Computed values

Mo2TiSe6 (space group P3m1) / LDA (remark: doubtful: it includes the strain energy of another functional's geometry) / ΔH_f -0.81 eV per atom